Relaxed structures from a DFT study of O3 adsorbed on bare ZrN(100)

They can include metastable forms and reference structures, such as a clean host or a free molecule. Learned potentials proposed many of the starting structures, and made any amorphous part.

A slab (N52O3Zr52), relaxed in r2SCAN+rVV10 with the first 52 atoms held:
107
Lattice="11.6696 0 0 0 11.6696 0 0 0 24" pbc="T T F"
N 0 0 5
Zr 2.244 0.449 5
N 4.488 0.898 5
Zr 6.732 1.347 5
N 8.977 1.795 5
Zr 11.221 2.244 5
N 1.795 2.693 5
Zr 4.04 3.142 5
N 6.284 3.591 5
Zr 8.528 4.04 5
N 10.772 4.488 5
Zr 1.347 4.937 5
N 3.591 5.386 5
Zr 5.835 5.835 5
N 8.079 6.284 5
Zr 10.323 6.732 5
N 0.898 7.181 5
Zr 3.142 7.63 5
N 5.386 8.079 5
Zr 7.63 8.528 5
N 9.874 8.977 5
Zr 0.449 9.425 5
N 2.693 9.874 5
Zr 4.937 10.323 5
N 7.181 10.772 5
Zr 9.425 11.221 5
Zr 0 0 7.289
N 2.244 0.449 7.289
Zr 4.488 0.898 7.289
N 6.732 1.347 7.289
Zr 8.977 1.795 7.289
N 11.221 2.244 7.289
Zr 1.795 2.693 7.289
N 4.04 3.142 7.289
Zr 6.284 3.591 7.289
N 8.528 4.04 7.289
Zr 10.772 4.488 7.289
N 1.347 4.937 7.289
Zr 3.591 5.386 7.289
N 5.835 5.835 7.289
Zr 8.079 6.284 7.289
N 10.323 6.732 7.289
Zr 0.898 7.181 7.289
N 3.142 7.63 7.289
Zr 5.386 8.079 7.289
N 7.63 8.528 7.289
Zr 9.874 8.977 7.289
N 0.449 9.425 7.289
Zr 2.693 9.874 7.289
N 4.937 10.323 7.289
Zr 7.181 10.772 7.289
N 9.425 11.221 7.289
Zr 2.228 0.447 9.58
N 4.481 0.894 9.609
Zr 6.73 1.35 9.584
N 8.978 1.787 9.62
Zr 11.225 2.227 9.584
N 1.792 2.686 9.614
Zr 4.039 3.139 9.584
N 6.287 3.592 9.604
Zr 8.53 4.049 9.581
N 10.772 4.492 9.619
Zr 1.346 4.928 9.582
N 3.59 5.384 9.603
Zr 5.837 5.835 9.584
N 8.083 6.292 9.617
Zr 10.319 6.757 9.586
N 0.897 7.191 9.621
Zr 3.145 7.626 9.58
N 5.4 8.083 9.614
Zr 7.656 8.531 9.574
Zr 0.422 9.439 9.562
N 2.681 9.873 9.62
Zr 4.939 10.324 9.577
N 7.196 10.771 9.627
Zr 9.452 11.203 9.56
N 11.668 -0.001 9.672
N 9.878 8.979 9.682
Zr 4.498 0.895 11.772
Zr 8.966 1.81 11.773
Zr 1.796 2.696 11.781
Zr 6.284 3.589 11.773
Zr 10.773 4.485 11.775
Zr 3.594 5.385 11.773
Zr 8.078 6.281 11.779
Zr 0.916 7.169 11.771
Zr 5.378 8.079 11.772
N 0.495 9.402 11.766
Zr 2.711 9.869 11.769
Zr 7.174 10.777 11.779
N 9.399 11.249 11.752
N 2.237 0.439 11.9
N 6.736 1.347 11.92
N 11.215 2.231 11.917
N 4.039 3.138 11.917
N 8.529 4.048 11.919
N 1.348 4.93 11.919
N 5.839 5.837 11.916
N 10.33 6.759 11.911
N 3.143 7.628 11.917
N 7.625 8.526 11.855
N 4.943 10.321 11.92
Zr 11.653 11.656 12.003
Zr 9.879 8.999 12.101
O 11.213 11.031 13.97
O 9.335 9.47 14.053
O 10.77 9.64 14.108

A slab (N52O3Zr52), relaxed in r2SCAN+rVV10 with the first 52 atoms held:
107
Lattice="11.6696 0 0 0 11.6696 0 0 0 24" pbc="T T F"
N 0 0 5
Zr 2.244 0.449 5
N 4.488 0.898 5
Zr 6.732 1.347 5
N 8.977 1.795 5
Zr 11.221 2.244 5
N 1.795 2.693 5
Zr 4.04 3.142 5
N 6.284 3.591 5
Zr 8.528 4.04 5
N 10.772 4.488 5
Zr 1.347 4.937 5
N 3.591 5.386 5
Zr 5.835 5.835 5
N 8.079 6.284 5
Zr 10.323 6.732 5
N 0.898 7.181 5
Zr 3.142 7.63 5
N 5.386 8.079 5
Zr 7.63 8.528 5
N 9.874 8.977 5
Zr 0.449 9.425 5
N 2.693 9.874 5
Zr 4.937 10.323 5
N 7.181 10.772 5
Zr 9.425 11.221 5
Zr 0 0 7.289
N 2.244 0.449 7.289
Zr 4.488 0.898 7.289
N 6.732 1.347 7.289
Zr 8.977 1.795 7.289
N 11.221 2.244 7.289
Zr 1.795 2.693 7.289
N 4.04 3.142 7.289
Zr 6.284 3.591 7.289
N 8.528 4.04 7.289
Zr 10.772 4.488 7.289
N 1.347 4.937 7.289
Zr 3.591 5.386 7.289
N 5.835 5.835 7.289
Zr 8.079 6.284 7.289
N 10.323 6.732 7.289
Zr 0.898 7.181 7.289
N 3.142 7.63 7.289
Zr 5.386 8.079 7.289
N 7.63 8.528 7.289
Zr 9.874 8.977 7.289
N 0.449 9.425 7.289
Zr 2.693 9.874 7.289
N 4.937 10.323 7.289
Zr 7.181 10.772 7.289
N 9.425 11.221 7.289
Zr 9.436 11.224 9.525
Zr 2.223 0.445 9.592
N 4.482 0.895 9.613
Zr 6.737 1.352 9.589
Zr 11.218 2.221 9.563
N 1.79 2.692 9.619
Zr 4.047 3.139 9.582
N 6.293 3.589 9.614
Zr 8.533 4.037 9.585
N 10.778 4.482 9.623
Zr 1.353 4.935 9.579
N 3.596 5.384 9.603
Zr 5.844 5.831 9.587
N 8.088 6.283 9.616
Zr 10.324 6.745 9.58
N 0.898 7.194 9.618
Zr 3.149 7.63 9.584
N 5.393 8.081 9.604
Zr 7.638 8.524 9.587
Zr 0.438 9.446 9.562
N 2.681 9.873 9.619
Zr 4.925 10.324 9.57
N 7.179 10.769 9.618
N 11.662 0.002 9.713
N 8.976 1.792 9.677
N 9.876 8.983 9.677
N 9.32 11.201 11.635
Zr 4.492 0.901 11.774
N 11.258 2.286 11.798
Zr 1.805 2.701 11.774
Zr 6.291 3.588 11.783
Zr 10.781 4.505 11.77
Zr 3.602 5.385 11.772
Zr 8.086 6.295 11.782
Zr 0.916 7.168 11.769
Zr 5.385 8.072 11.771
N 0.499 9.407 11.796
Zr 2.7 9.874 11.775
Zr 7.16 10.766 11.769
N 2.195 0.44 11.923
N 6.747 1.34 11.926
Zr 9.009 1.758 11.903
N 4.048 3.136 11.924
N 8.547 4.022 11.915
N 1.352 4.936 11.916
N 5.847 5.834 11.923
N 10.331 6.76 11.92
N 3.147 7.632 11.917
N 7.646 8.538 11.922
Zr 9.893 9.025 11.903
N 4.928 10.324 11.914
Zr 11.585 11.656 12.055
O 10.281 0.88 13.666
O 10.728 10.327 13.666
O 9.814 11.3 14.252

A slab (N52O3Zr52), relaxed in r2SCAN+rVV10 with the first 52 atoms held:
107
Lattice="11.6696 0 0 0 11.6696 0 0 0 24" pbc="T T F"
N 0 0 5
Zr 2.244 0.449 5
N 4.488 0.898 5
Zr 6.732 1.347 5
N 8.977 1.795 5
Zr 11.221 2.244 5
N 1.795 2.693 5
Zr 4.04 3.142 5
N 6.284 3.591 5
Zr 8.528 4.04 5
N 10.772 4.488 5
Zr 1.347 4.937 5
N 3.591 5.386 5
Zr 5.835 5.835 5
N 8.079 6.284 5
Zr 10.323 6.732 5
N 0.898 7.181 5
Zr 3.142 7.63 5
N 5.386 8.079 5
Zr 7.63 8.528 5
N 9.874 8.977 5
Zr 0.449 9.425 5
N 2.693 9.874 5
Zr 4.937 10.323 5
N 7.181 10.772 5
Zr 9.425 11.221 5
Zr 0 0 7.289
N 2.244 0.449 7.289
Zr 4.488 0.898 7.289
N 6.732 1.347 7.289
Zr 8.977 1.795 7.289
N 11.221 2.244 7.289
Zr 1.795 2.693 7.289
N 4.04 3.142 7.289
Zr 6.284 3.591 7.289
N 8.528 4.04 7.289
Zr 10.772 4.488 7.289
N 1.347 4.937 7.289
Zr 3.591 5.386 7.289
N 5.835 5.835 7.289
Zr 8.079 6.284 7.289
N 10.323 6.732 7.289
Zr 0.898 7.181 7.289
N 3.142 7.63 7.289
Zr 5.386 8.079 7.289
N 7.63 8.528 7.289
Zr 9.874 8.977 7.289
N 0.449 9.425 7.289
Zr 2.693 9.874 7.289
N 4.937 10.323 7.289
Zr 7.181 10.772 7.289
N 9.425 11.221 7.289
Zr 2.191 0.412 9.592
N 4.478 0.907 9.607
Zr 6.746 1.378 9.563
N 8.995 1.783 9.646
Zr 11.236 2.168 9.597
N 1.797 2.67 9.62
Zr 4.049 3.154 9.58
N 6.293 3.606 9.6
Zr 8.533 4.072 9.578
N 10.785 4.479 9.635
Zr 1.36 4.921 9.563
N 3.602 5.404 9.594
Zr 5.856 5.848 9.588
Zr 10.292 6.776 9.561
N 0.895 7.182 9.618
Zr 3.143 7.649 9.564
N 5.389 8.097 9.622
Zr 7.666 8.524 9.565
N 9.866 8.968 9.645
Zr 0.407 9.457 9.581
Zr 4.905 10.334 9.563
N 7.182 10.782 9.633
Zr 9.489 11.175 9.622
N 11.667 11.646 9.581
N 8.082 6.293 9.694
N 2.678 9.871 9.694
N 2.349 0.552 11.741
N 10.442 6.682 11.735
Zr 0.944 7.131 11.739
N 7.537 8.639 11.739
N 0.373 9.303 11.727
Zr 4.501 0.947 11.756
Zr 9.018 1.789 11.782
Zr 1.784 2.671 11.77
Zr 6.286 3.601 11.774
Zr 10.802 4.488 11.769
Zr 3.602 5.378 11.758
Zr 5.353 8.089 11.77
Zr 7.144 10.822 11.752
N 9.297 11.251 11.805
N 6.759 1.368 11.902
N 11.213 2.271 11.912
N 4.046 3.141 11.918
N 8.553 4.066 11.906
N 1.346 4.915 11.906
N 5.861 5.854 11.927
N 3.139 7.653 11.906
N 4.908 10.336 11.895
Zr 2.718 9.904 12.041
Zr 8.076 6.284 12.056
Zr 9.708 8.765 12.434
Zr 0.033 11.043 12.795
O 8.783 7.348 13.575
O 1.735 10.52 13.677
O 10.484 9.949 13.856

A slab (N52O3Zr52), relaxed in rev-vdW-DF2 with the first 52 atoms held:
107
Lattice="11.6754 0 0 0 11.6754 0 0 0 24.012" pbc="T T F"
N 0 0 5.003
Zr 2.245 0.449 5.003
N 4.49 0.898 5.003
Zr 6.735 1.348 5.003
N 8.982 1.796 5.003
Zr 11.227 2.245 5.003
N 1.796 2.694 5.003
Zr 4.042 3.144 5.003
N 6.287 3.593 5.003
Zr 8.532 4.042 5.003
N 10.777 4.49 5.003
Zr 1.348 4.939 5.003
N 3.593 5.389 5.003
Zr 5.838 5.838 5.003
N 8.083 6.287 5.003
Zr 10.328 6.735 5.003
N 0.898 7.185 5.003
Zr 3.144 7.634 5.003
N 5.389 8.083 5.003
Zr 7.634 8.532 5.003
N 9.879 8.982 5.003
Zr 0.449 9.43 5.003
N 2.694 9.879 5.003
Zr 4.939 10.328 5.003
N 7.185 10.777 5.003
Zr 9.43 11.227 5.003
Zr 0 0 7.293
N 2.245 0.449 7.293
Zr 4.49 0.898 7.293
N 6.735 1.348 7.293
Zr 8.982 1.796 7.293
N 11.227 2.245 7.293
Zr 1.796 2.694 7.293
N 4.042 3.144 7.293
Zr 6.287 3.593 7.293
N 8.532 4.042 7.293
Zr 10.777 4.49 7.293
N 1.348 4.939 7.293
Zr 3.593 5.389 7.293
N 5.838 5.838 7.293
Zr 8.083 6.287 7.293
N 10.328 6.735 7.293
Zr 0.898 7.185 7.293
N 3.144 7.634 7.293
Zr 5.389 8.083 7.293
N 7.634 8.532 7.293
Zr 9.879 8.982 7.293
N 0.449 9.43 7.293
Zr 2.694 9.879 7.293
N 4.939 10.328 7.293
Zr 7.185 10.777 7.293
N 9.43 11.227 7.293
Zr 0.458 9.433 9.531
Zr 2.242 0.428 9.569
N 4.486 0.897 9.622
Zr 6.742 1.345 9.583
N 8.988 1.795 9.619
Zr 11.232 2.242 9.589
N 1.801 2.69 9.625
Zr 4.047 3.141 9.581
N 6.291 3.591 9.61
Zr 8.541 4.038 9.587
N 10.785 4.489 9.62
Zr 1.348 4.952 9.584
N 3.593 5.399 9.621
Zr 5.844 5.838 9.585
N 8.09 6.288 9.61
Zr 10.337 6.733 9.589
Zr 3.133 7.653 9.568
N 5.379 8.083 9.622
Zr 7.623 8.533 9.572
N 9.877 8.979 9.621
Zr 4.918 10.324 9.594
N 7.178 10.775 9.619
Zr 9.436 11.232 9.591
N 0.9 7.191 9.674
N 2.686 9.88 9.711
N -0.001 11.672 9.674
N 0.342 9.41 11.645
N 2.282 0.491 11.806
Zr 4.498 0.905 11.78
Zr 8.99 1.794 11.789
Zr 1.804 2.711 11.775
Zr 6.297 3.591 11.779
Zr 10.785 4.501 11.788
Zr 3.609 5.376 11.774
Zr 8.082 6.281 11.778
N 3.193 7.615 11.805
Zr 5.394 8.083 11.78
Zr 9.859 8.976 11.775
Zr 7.187 10.78 11.78
N 6.745 1.342 11.922
N 11.245 2.23 11.918
N 4.047 3.143 11.916
N 8.543 4.041 11.921
N 1.355 4.965 11.922
N 5.843 5.838 11.917
N 10.342 6.745 11.923
Zr 0.916 7.231 11.903
N 7.625 8.533 11.915
N 4.893 10.32 11.924
N 9.441 11.22 11.927
Zr 0.032 11.64 11.904
Zr 2.612 9.866 12.053
O 1.761 8.528 13.672
O 1.31 10.771 13.672
O 0.838 9.509 14.271

A slab (N52O3Zr52), relaxed in vdW-DF2 with the first 52 atoms held:
107
Lattice="11.9497 0 0 0 11.9497 0 0 0 24.576" pbc="T T F"
N 0 0 5.12
Zr 2.298 0.46 5.12
N 4.596 0.92 5.12
Zr 6.894 1.379 5.12
N 9.192 1.838 5.12
Zr 11.49 2.298 5.12
N 1.838 2.758 5.12
Zr 4.137 3.217 5.12
N 6.435 3.677 5.12
Zr 8.733 4.137 5.12
N 11.03 4.596 5.12
Zr 1.379 5.056 5.12
N 3.677 5.515 5.12
Zr 5.975 5.975 5.12
N 8.273 6.435 5.12
Zr 10.571 6.894 5.12
N 0.92 7.353 5.12
Zr 3.217 7.813 5.12
N 5.515 8.273 5.12
Zr 7.813 8.733 5.12
N 10.111 9.192 5.12
Zr 0.46 9.651 5.12
N 2.758 10.111 5.12
Zr 5.056 10.571 5.12
N 7.353 11.03 5.12
Zr 9.651 11.49 5.12
Zr 0 0 7.464
N 2.298 0.46 7.464
Zr 4.596 0.92 7.464
N 6.894 1.379 7.464
Zr 9.192 1.838 7.464
N 11.49 2.298 7.464
Zr 1.838 2.758 7.464
N 4.137 3.217 7.464
Zr 6.435 3.677 7.464
N 8.733 4.137 7.464
Zr 11.03 4.596 7.464
N 1.379 5.056 7.464
Zr 3.677 5.515 7.464
N 5.975 5.975 7.464
Zr 8.273 6.435 7.464
N 10.571 6.894 7.464
Zr 0.92 7.353 7.464
N 3.217 7.813 7.464
Zr 5.515 8.273 7.464
N 7.813 8.733 7.464
Zr 10.111 9.192 7.464
N 0.46 9.651 7.464
Zr 2.758 10.111 7.464
N 5.056 10.571 7.464
Zr 7.353 11.03 7.464
N 9.651 11.49 7.464
Zr 2.291 0.429 9.801
Zr 6.903 1.376 9.812
Zr 11.497 2.293 9.82
Zr 4.143 3.214 9.809
Zr 8.742 4.131 9.819
Zr 1.379 5.073 9.812
Zr 5.982 5.974 9.814
Zr 10.583 6.891 9.819
Zr 3.201 7.839 9.801
Zr 7.798 8.734 9.798
Zr 0.473 9.656 9.763
Zr 5.027 10.566 9.827
Zr 9.662 11.498 9.822
N 4.591 0.918 9.867
N 9.202 1.837 9.864
N 1.844 2.753 9.873
N 6.44 3.675 9.851
N 11.04 4.595 9.867
N 3.678 5.527 9.867
N 8.281 6.437 9.853
N 0.92 7.358 9.918
N 5.504 8.272 9.867
N 10.104 9.189 9.861
N 7.346 11.028 9.864
N 11.948 11.948 9.918
N 2.749 10.113 9.953
N 0.343 9.629 11.902
N 2.341 0.509 12.07
Zr 4.603 0.927 12.071
Zr 9.202 1.836 12.084
Zr 1.847 2.776 12.066
Zr 6.447 3.674 12.071
Zr 11.039 4.611 12.082
Zr 3.697 5.5 12.065
Zr 8.27 6.427 12.069
N 3.276 7.792 12.069
Zr 5.521 8.274 12.071
Zr 10.088 9.185 12.06
Zr 7.36 11.036 12.072
N 6.903 1.373 12.192
N 11.511 2.277 12.187
N 4.143 3.219 12.183
N 8.745 4.136 12.191
N 1.387 5.086 12.191
N 5.981 5.976 12.184
N 10.588 6.904 12.194
Zr 0.937 7.404 12.207
N 7.804 8.734 12.181
N 4.997 10.561 12.199
N 9.665 11.482 12.198
Zr 0.032 11.91 12.208
Zr 2.678 10.098 12.373
O 1.807 8.708 13.986
O 1.337 11.043 13.987
O 0.854 9.732 14.631

A slab (N52O3Zr52), relaxed in rev-vdW-DF2 with the first 52 atoms held:
107
Lattice="11.6754 0 0 0 11.6754 0 0 0 24.012" pbc="T T F"
N 0 0 5.003
Zr 2.245 0.449 5.003
N 4.49 0.898 5.003
Zr 6.735 1.348 5.003
N 8.982 1.796 5.003
Zr 11.227 2.245 5.003
N 1.796 2.694 5.003
Zr 4.042 3.144 5.003
N 6.287 3.593 5.003
Zr 8.532 4.042 5.003
N 10.777 4.49 5.003
Zr 1.348 4.939 5.003
N 3.593 5.389 5.003
Zr 5.838 5.838 5.003
N 8.083 6.287 5.003
Zr 10.328 6.735 5.003
N 0.898 7.185 5.003
Zr 3.144 7.634 5.003
N 5.389 8.083 5.003
Zr 7.634 8.532 5.003
N 9.879 8.982 5.003
Zr 0.449 9.43 5.003
N 2.694 9.879 5.003
Zr 4.939 10.328 5.003
N 7.185 10.777 5.003
Zr 9.43 11.227 5.003
Zr 0 0 7.293
N 2.245 0.449 7.293
Zr 4.49 0.898 7.293
N 6.735 1.348 7.293
Zr 8.982 1.796 7.293
N 11.227 2.245 7.293
Zr 1.796 2.694 7.293
N 4.042 3.144 7.293
Zr 6.287 3.593 7.293
N 8.532 4.042 7.293
Zr 10.777 4.49 7.293
N 1.348 4.939 7.293
Zr 3.593 5.389 7.293
N 5.838 5.838 7.293
Zr 8.083 6.287 7.293
N 10.328 6.735 7.293
Zr 0.898 7.185 7.293
N 3.144 7.634 7.293
Zr 5.389 8.083 7.293
N 7.634 8.532 7.293
Zr 9.879 8.982 7.293
N 0.449 9.43 7.293
Zr 2.694 9.879 7.293
N 4.939 10.328 7.293
Zr 7.185 10.777 7.293
N 9.43 11.227 7.293
Zr 2.195 0.414 9.595
N 4.482 0.908 9.611
Zr 6.75 1.375 9.566
N 8.998 1.784 9.645
Zr 11.241 2.171 9.6
N 1.799 2.674 9.623
Zr 4.05 3.154 9.58
N 6.295 3.607 9.608
Zr 8.539 4.072 9.583
N 10.79 4.48 9.635
Zr 1.357 4.924 9.565
N 3.602 5.404 9.604
Zr 5.861 5.852 9.59
Zr 10.298 6.776 9.566
N 0.896 7.184 9.621
Zr 3.144 7.654 9.568
N 5.391 8.099 9.623
Zr 7.667 8.529 9.57
Zr 0.41 9.46 9.584
Zr 4.907 10.338 9.568
N 7.184 10.787 9.632
Zr 9.49 11.182 9.623
N 11.673 11.652 9.589
N 8.087 6.296 9.692
N 9.871 8.972 9.655
N 2.679 9.876 9.694
N 2.345 0.552 11.748
N 10.448 6.683 11.742
Zr 0.94 7.135 11.746
N 7.538 8.644 11.745
N 0.369 9.311 11.732
Zr 4.502 0.945 11.762
Zr 9.022 1.788 11.786
Zr 1.784 2.671 11.775
Zr 6.294 3.604 11.781
Zr 10.806 4.488 11.773
Zr 3.605 5.382 11.766
Zr 5.358 8.095 11.773
Zr 7.147 10.826 11.757
N 9.303 11.253 11.807
N 6.761 1.369 11.903
N 11.222 2.261 11.918
N 4.05 3.145 11.915
N 8.557 4.066 11.911
N 1.351 4.918 11.906
N 5.863 5.857 11.927
N 3.141 7.652 11.908
N 4.91 10.342 11.899
Zr 2.717 9.907 12.039
Zr 8.087 6.295 12.054
Zr 9.723 8.79 12.423
Zr 0.037 11.075 12.785
O 8.796 7.365 13.576
O 1.737 10.534 13.681
O 10.492 9.98 13.858

A slab (N52O3Zr52), relaxed in vdW-DF2 with the first 52 atoms held:
107
Lattice="11.9497 0 0 0 11.9497 0 0 0 24.576" pbc="T T F"
N 0 0 5.12
Zr 2.298 0.46 5.12
N 4.596 0.92 5.12
Zr 6.894 1.379 5.12
N 9.192 1.838 5.12
Zr 11.49 2.298 5.12
N 1.838 2.758 5.12
Zr 4.137 3.217 5.12
N 6.435 3.677 5.12
Zr 8.733 4.137 5.12
N 11.03 4.596 5.12
Zr 1.379 5.056 5.12
N 3.677 5.515 5.12
Zr 5.975 5.975 5.12
N 8.273 6.435 5.12
Zr 10.571 6.894 5.12
N 0.92 7.353 5.12
Zr 3.217 7.813 5.12
N 5.515 8.273 5.12
Zr 7.813 8.733 5.12
N 10.111 9.192 5.12
Zr 0.46 9.651 5.12
N 2.758 10.111 5.12
Zr 5.056 10.571 5.12
N 7.353 11.03 5.12
Zr 9.651 11.49 5.12
Zr 0 0 7.464
N 2.298 0.46 7.464
Zr 4.596 0.92 7.464
N 6.894 1.379 7.464
Zr 9.192 1.838 7.464
N 11.49 2.298 7.464
Zr 1.838 2.758 7.464
N 4.137 3.217 7.464
Zr 6.435 3.677 7.464
N 8.733 4.137 7.464
Zr 11.03 4.596 7.464
N 1.379 5.056 7.464
Zr 3.677 5.515 7.464
N 5.975 5.975 7.464
Zr 8.273 6.435 7.464
N 10.571 6.894 7.464
Zr 0.92 7.353 7.464
N 3.217 7.813 7.464
Zr 5.515 8.273 7.464
N 7.813 8.733 7.464
Zr 10.111 9.192 7.464
N 0.46 9.651 7.464
Zr 2.758 10.111 7.464
N 5.056 10.571 7.464
Zr 7.353 11.03 7.464
N 9.651 11.49 7.464
Zr 2.25 0.413 9.82
N 4.616 0.924 9.836
Zr 6.94 1.372 9.788
Zr 11.512 2.226 9.83
Zr 4.13 3.218 9.787
N 6.429 3.667 9.815
Zr 8.736 4.155 9.785
Zr 1.371 5.059 9.794
N 3.669 5.528 9.843
Zr 5.964 5.994 9.793
Zr 10.523 6.975 9.832
Zr 3.203 7.86 9.819
N 10.118 9.201 9.767
Zr 0.42 9.692 9.82
Zr 5.038 10.564 9.819
N 0.011 11.937 9.763
N 9.227 1.82 9.887
N 1.837 2.74 9.861
N 11.026 4.607 9.884
N 8.251 6.424 9.935
N 0.899 7.369 9.867
N 5.518 8.284 9.889
Zr 7.864 8.732 9.853
N 2.754 10.125 9.908
N 7.389 11.025 9.918
Zr 9.749 11.428 9.901
N 2.496 0.574 11.978
Zr 4.648 0.968 12.034
Zr 6.396 3.611 12.035
Zr 0.983 7.33 12.035
N 0.52 9.553 11.997
Zr 9.254 1.867 12.074
N 11.495 2.429 12.127
Zr 1.812 2.719 12.052
Zr 11.059 4.609 12.064
Zr 3.681 5.476 12.05
N 10.618 6.881 12.121
Zr 5.418 8.307 12.088
N 7.735 8.787 12.147
Zr 7.394 11.089 12.086
N 6.943 1.356 12.183
N 4.118 3.201 12.171
N 8.752 4.101 12.168
N 1.353 5.044 12.178
N 5.895 5.953 12.181
N 3.185 7.857 12.195
N 5.02 10.581 12.178
N 9.601 11.602 12.158
Zr 8.061 6.174 12.275
Zr 2.683 10.285 12.421
Zr 9.579 8.407 13.283
Zr 11.659 10.964 13.255
O 1.61 10.916 14.028
O 8.612 6.956 14.161
O 10.621 9.759 14.411
